solid C12H28GeN2S2Te (SMILES CN(C)CC(C)(C)[S][Ge]1([Te-])[S]C(C)(C)C[N+]1(C)C), crystalline molecular solid, P21/c symmetry, primitive-cell Z = 4 | rev-vdW-DF2 (remark: this method missed its lab check on differences between like compounds; this functional's sublimation energies depend on the pseudopotentials) | magnitude of the static lattice energy (vibrations neglected) 142.3 kJ/mol | latent heat of sublimation at 298 K, estimated by subtracting 2RT from the static energy 137.3 kJ/mol | E(unrelaxed isolated molecule) − E(crystal per molecule) 146.9 kJ/mol | molecular relaxation energy (gas-phase minimum minus isolated molecule at its crystal geometry) -4.6 kJ/mol
alpha-Al2O3 (R-3c), Hf on Al's site next to interstitial O, charge 0, spin 1/2, about C1 symmetry, nucleus: Al with 6 O at 1.84 to 2.00 Å, 1.84 Å from the atom with the most spin | DD-PBE0 on HSE06 geometries (remark: this charge is never the stable one; the isotropic part lacks core polarization) | isotropic hyperfine parameter a for ²⁷Al -17.1 MHz | ²⁷Al anisotropic hyperfine constant b (A∥ = a + 2b) 0.99 MHz
Al(acac)(ads) → Al(ads) + acac(ads) on RuAl(110) with mixed Al/Ru termination, acac: acetylacetonate | harmonic transition-state theory on r2SCAN+rVV10//rev-vdW-DF2 (remark: the same calculation in rev-vdW-DF2 missed its lab check on barriers; a much lower path may exist; DFT didn't follow the whole path; the slab's lower magnetic state isn't used) | log10(kf/s⁻¹) at 200 °C -1.7 | log10(kf/s⁻¹) at 300 °C 0.6 | log10(kf/s⁻¹) at 400 °C 2.1 | log10 of the reverse reaction rate per site in s⁻¹ at unit coverages and 300 °C 6.2
YAG (Al5O12Y3), Bi at the Al position, on the 16a site with 6 O neighbours at a mean 1.92 Å | r2SCAN with HSE06 band edges (remark: a charge may not be stable) | zero-phonon transition energy for electron capture by the q = +1 defect 3.78 eV | Franck–Condon relaxation energy on electron trapping by the +1 charge state 1.05 eV | mean phonon energy of the q → q − 1 electron-capture transition with q = +1 83 meV | lower bound on the HR factor for electron capture at charge +1 12.7 | classical nonradiative multiphonon (NMP) barrier for electron capture in charge state +1 1.79 eV | luminescence band width at 300 K for capture of an electron by the defect with charge +1 0.72 eV
fluorinated (111)-oriented bixbyite Y2O3 surface with 3.1 μ-F per nm², Cl atom (in ClMoO2; bonded to Mo) of reacted MoO2Cl2 (split into ClMoO2 (on O and Y) and Cl (on Y)), adsorbate coverage of 0.52 per nm² | r2SCAN on r2SCAN+rVV10 geometries (remark: other products may be lower) | net Bader charge of the chlorine atom in the ground state -0.49 e | Bader charge on core-ionised Cl, counting the hole's positive charge 0.13 e | adsorbate Bader electron gain in the core-hole state (overstates charge transfer) 0.27
cubic aluminum monophosphide, Cr_Al, q = +1, S = 2/2, without phonon–carrier scattering, n_def = 1×10²⁰ cm⁻³ | PBEsol (partly with r2SCAN force constants) + T-matrix and Boltzmann transport (remark: the same calculation in r2SCAN missed its lab check on dopants that give free carriers; the defect's scattering is probably a little low; leaves out scattering by the defect's spin or reorientation) | mean phonon-defect scattering rate τ⁻¹ at a frequency of 1 THz 0.12 ns⁻¹ | mean phonon-defect scattering rate τ⁻¹ at a frequency of 1.5 THz 0.69 ns⁻¹ | mean phonon-defect scattering rate τ⁻¹ at a frequency of 2 THz 2.6 ns⁻¹ | mean phonon-defect scattering rate τ⁻¹ at a frequency of 3 THz 36 ns⁻¹ | mean phonon-defect scattering rate τ⁻¹ at a frequency of 4 THz 63 ns⁻¹ | mean phonon-defect scattering rate τ⁻¹ at a frequency of 6 THz 56 ns⁻¹
amorphous In-Zn mixed oxide with a molar In-to-Zn ratio of 2:1, O atom (bonded to 4 In at 2.02 to 2.25 Å), quenched structure 8, no defects | LAK on r2SCAN geometries (remark: such values missed their lab check; a learned potential made the glass) | ¹⁷O C_Q -0.96 MHz
reaction ZrCpCl3* + H* → ZrCpCl2* + HCl* on Al-terminated D023-ZrAl3(110) | harmonic transition-state theory on RPBE//rev-vdW-DF2 (remark: the path's real top is probably higher; only an estimate, as no saddle converged) | log10 of the forward rate constant in s⁻¹ at 200 °C, per site at unit coverages -0.5 | log10 of the forward rate constant in s⁻¹ at 300 °C, per site at unit coverages 1.9 | log10 of the forward rate constant in s⁻¹ at 400 °C, per site at unit coverages 3.6 | log10 of the reverse reaction rate per site in s⁻¹ at unit coverages and 300 °C 9.0
the transition state of the gas-phase abstraction SiH(N(CH3)2)3 + O → SiH(N(CH2)(CH3))(N(CH3)2)2 + OH, triplet path | ωB97X-D3(BJ) | imaginary frequency ν‡ (absolute value) 162 1/cm | Hirshfeld fragment charge (first reactant) 0.05 e | sum of atomic spin populations over the first reactant 0.19
gaseous CoCp(CO)(py)⁻, doublet, anion of: carbonyl(cyclopentadienyl)(pyridine)cobalt | ωB97X-D3(BJ) | Hirshfeld fragment spin population ρ_spin of the carbonyl ligand -0.15 | Hirshfeld-partitioned spin population on coordinated pyridine -0.84
trigonal Ta2N (tantalum heminitride) (P-31m), La_Ta, element-rich limits at μi = μi(pure element) or where a vacancy formation energy reaches zero, other compounds neglected | optB86b-vdW on r2SCAN geometries (remark: not checked against measurements) | dissolution energy of La from bulk La (Ta-rich) 2.87 eV | dissolution energy of La from bulk La (N-rich) 1.32 eV
a-In–Ga–Zn–O with cation ratio In:Ga:Zn = 1:1:4, O atom (bonded to 1 In and 3 Zn; 3.49 Å from the defect) at interstitial H (charge -1; as a hydroxyl; nearest metals Zn at 2.3 Å, Zn at 2.5 Å, Zn at 2.5 Å, Zn at 2.6 Å and Ga at 2.9 Å) | HSE06 on r2SCAN geometries (remark: such values missed their lab check; a learned potential made the glass; it may ionize in a larger cell; metals trap two of the electrons, and in HSE06 such forms are almost never as stable as charge +1; includes a lasting rearrangement of the glass) | ¹⁷O C_Q 2.05 MHz
GaP (gallium monophosphide), (Si_Ga + H_i) complex, charge 0, C3v symmetry, local vibrational mode: the highest of 4, mainly a stretch of Si-H | HSE06 at r2SCAN's lattice | harmonic frequency calculated in the 64-atom host supercell with one k-point 1831 1/cm
polar Pca2₁ HfO2 containing Sc on 12.5% of cation sites together with compensating O-site vacancies on 3.12% of O sites, (001) film, 0% biaxial strain, one Hf28Sc4O62 SQS | DFT (r2SCAN) (remark: not checked against measurements) | average clamped static dielectric constant 22.0 | clamped out-of-plane dielectric constant of the film (static) 24.5 | orientationally averaged ε∞ 4.64 | εa at fixed strain (static, long axis) 19.5 | strain-clamped static dielectric constant εbb 22.1 | clamped static relative permittivity along the polar axis c 24.5
amorphous InGaZnO4 with 6.9 OH/nm², band of the O-H stretch of OH bonded to Ga (one mode per cell) at the reacting site after the step O-AlCl2* + H2O → O-AlCl(OH)* + HCl (earlier: AlCl3 monomer binds at O-H and loses Cl as HCl), 1.2 nm² supercell | r2SCAN+rVV10 (remark: one small patch, and a learned potential made the glass; noisy force constants; the product may have lower forms) | axial component of the bond's Cartesian interatomic force constant 49.7 eV/Å²
(110) surface of CuBr, reaction Cu* + NH3(g) → Cu(NH3)* at a top Cu atom (originally bonded to 3 Br), surface unit cell of 1.78 nm² | RPBE//r2SCAN+rVV10 (remark: not checked against measurements; the whole slab distorted, so it may not be the real surface) | ΔE_uptake of the ligand -0.46 eV
aqueous [V(C2H6O7P2)(H2O)4]⁺, octahedral, triplet, ligand bound by 2 phosphoryl O, protonated at alcohol O and phosphoryl O ×2; ligand, in any protonation state: 1-hydroxyethane-1,1-diphosphonate | ωB97M-V/SMD//B3LYP-D4 with no outer waters | IAO net charge q(V) 1.51 e | IAO-based charge of coordinated 1-hydroxyethane-1,1-diphosphonate -1.18 e | mean IAO charge of the aqua ligands 0.17 e | IAO charge on the most positive H 0.451 e | spin population ρs(V) 1.97
bixbyite In2O3 (Ia-3), Ge on In's site next to Mg on In's site, charge +1, spin 1/2, on the In site with 6 O at a mean 2.18 Å and the In site with 6 O at a mean 2.19 Å, about C1 symmetry, nucleus: In with 6 O at 2.14 to 2.27 Å, 4.59 Å from the atom with the most spin | r2SCAN on HSE06 geometries (remark: a lower, rearranged state exists; the isotropic part lacks core polarization) | A_iso(¹¹⁵In) -87.5 MHz | axial component of the ¹¹⁵In hyperfine tensor, (A∥ − a_iso)/2 4.65 MHz
ordered Hf0.5Zr0.5O2 (Pc), (Ga_Hf + Y_Hf) complex, polar orthorhombic phase, Hf and Zr in alternate (001) planes, charge -1, spin 1/2, about C1 symmetry, nucleus: O with 1 Zr at 2.06 Å, 1 Hf at 2.10 Å and 1 Y at 2.15 Å, 2.92 Å from the atom with the most spin | PBEsol on HSE06 geometries (remark: a lower, rearranged state exists) | ¹⁷O Fermi contact term -2.93 MHz | A_dip(¹⁷O) (A∥ = A_iso + 2A_dip) -5.69 MHz | nuclear quadrupole coupling constant of ¹⁷O 1.44 MHz | integrated spin magnetization in the atom's Voronoi volume 0.036 electrons
short-circuited Ir(110)/HfO2(001)/Ir(110) capacitor with a monoclinic (P21/c) film, 8 cation planes thick, clamped to the polar phase's lattice, twofold axis a along the polar phase's long axis, fcc Ir strained to fit the film, abrupt single-domain model, at the wider of its two interfaces | r2SCAN+rVV10 (remark: not checked against measurements) | vertical distance between the outermost film cations and the electrode's surface plane 2.64 Å | rumpling of the electrode's first atomic plane 0.37 Å | total Bader charge in the interface-side half of the electrode slab -0.28 e/nm² | ⟨q_Bader⟩ of the film's outermost O atoms -1.17 e | furthest extent of the film's oxygen beyond its last cation layer towards the electrode 1.07 Å
AlH3(N(CH3)3) adsorbed on Al-terminated γ-TiAl(110) precovered with 7.3 Br per nm², 1.37 nm² surface supercell | optB88-vdW//rev-vdW-DF2 (remark: the same calculation in rev-vdW-DF2 missed its lab check on clean surfaces; the surface itself rearranges; the layer rearranges into a lower form than its reference; an adsorbed state may be short-lived; it may split as it lands; the layer has a lower arrangement that the search missed; may include a further rebuilding of the surface) | adsorbate binding energy (negative = attractive) -2.05 eV | weakening of adsorption relative to the clean surface (positive if weaker) -0.23 eV
an extra Au atom in amorphous Si3N4, mean over cells' lowest sites | HSE06 on r2SCAN geometries (remark: not checked against measurements; a learned potential made the glass; the guest binds to a flaw of the glass in some cells) | E(1+/1−) - E_VBM 2.26 eV
reaction Ti(N(CH3)2)2Cl* → Ti(N(CH3)2)Cl* + N(CH3)2* on N/Ti-terminated TiN(100) | optB88-vdW//rev-vdW-DF2 (remark: the same calculation in rev-vdW-DF2 missed its lab check) | ETS − EIS, with the adsorbed reactant as initial state 1.50 eV
product adduct of the vapor-phase abstraction step GaF3 + GeH3 → GaF2 + GeH3F, doublet state | ωB97M-V//ωB97X-D3(BJ) (remark: not checked against measurements) | enthalpy relative to the separated reactants at 298 K -84.7 kJ/mol